* Ba2Ca(PO4)2 in C2/m: r²SCAN formation energy -3.09 eV/atom
* AlRhTe in P-3m1, ISPIN = 1: r2SCAN+rVV10 formation energy -0.32 eV/atom
* Ti2VB6 in P6/mmm: r²SCAN formation energy -0.99 eV/atom
* TlVI3 in P63/mmc: r2SCAN+U+rVV10 formation energy -0.69 eV/atom
* Zn2NBr in Pnma: PBE formation energy -0.37 eV/atom
* YCl3 in C2/m: r2SCAN+D4 formation energy -2.67 eV/atom; vs experimental value: formation enthalpy -234.8 kcal/mol (298 K, solution calorimetry)
* TlTm2SCl5 in P-1: PBE formation energy -2.02 eV/atom
* Ni4BP in P-6: r²SCAN formation energy -0.42 eV/atom